Computed values

With DD-PBE0 on HSE06 geometries, we obtain for a vacancy of Zn in wurtzite ZnO (space group P63mc) (charge -1, spin 1/2, about Cs symmetry, nucleus: Zn with 4 O at 1.89 to 2.02 Å, 5.18 Å from the atom with the most spin, mean of 2 alike) (remark: the isotropic part lacks core polarization) an isotropic ⁶⁷Zn hyperfine coupling a of -1.03 MHz and an axial ⁶⁷Zn hyperfine coupling b (A∥ = a + 2b) of 0.16 MHz.